Computed values

| compound | system | theory | remark | shift of the local bands in cation layer 7 caused by the defect, measured from the Fermi energy [eV] | shift of the local bands in cation layer 8 caused by the defect, measured from the Fermi energy [eV] |
|---|---|---|---|---|---|
| shorted metal-ferroelectric-metal structure of Pca2_1 Hf$_{0.5}$Zr$_{0.5}$O$_{2}$(001) with Pt(110) as top and bottom electrodes | 8 cation planes thick, ordered alloy, fcc Pt strained to fit the film, abrupt single-domain model, polarization counted from cubic fluorite, polarized from bottom to top, with one O vacancy in the outermost layer at the bottom interface, one per 79 Å², neutral cell, planes counted from the interface that the polarization points away from | r²SCAN+rVV10 | not checked against measurements; the electrode is strained by up to 5.7%; an electrode reconstructed | -0.02 | -0.02 |